Computed values

Sn2Si3Ge5 (space group R3m) / DFT-PBE / cell volume per atom: 25.1 Å³ per atom